DFT results

With DFT-PBE, we obtain for Re$_{3}$S$_{2}$Br$_{2}$Cl$_{3}$ in #12 a calculated density of 3.66 g/cm^3, an energy above the convex hull of competing phases of -49 meV/atom and a cohesive energy E$_{c}$ of 4.33 eV/atom.
Calculations on Re$_{3}$Ga$_{2}$B$_{2}$ in #65 (without spin polarization) with DFT-PBE yield a calculated density of 14.20 g/cm^3, a cohesive energy E$_{c}$ of 5.80 eV/atom and a density of states at the Fermi level of 0.56 per eV per atom.
With DFT-r2SCAN, we obtain for Rb$_{2}$LiVO$_{4}$ in #82 an E$_{f}$ of -2.41 eV/atom.
With r2SCANh, we obtain for Ca$_{2}$YNbO$_{6}$ in #14 a calculated smallest direct gap of 4.95 eV, a calculated density of 4.58 g/cm^3 and an energy above the convex hull of competing phases of 9 meV/atom.